Calculated properties

| Compound | Case | Method | Z*(Nb), mean [e] | Z*(Zr), mean [e] | Z*(Ba), mean [e] | Z*(O), mean [e] |
|---|---|---|---|---|---|---|
| ZrO₂ (polar orthorhombic, No. 29) doped with Ba and Nb on 3.12% and 6.25% of the cation sites respectively | stress-free, Zr₂₉Nb₂BaO₆₄ SQS supercell, one configuration | r²SCAN+rVV10 | 6.28 | 5.40 | 2.92 | -2.69 |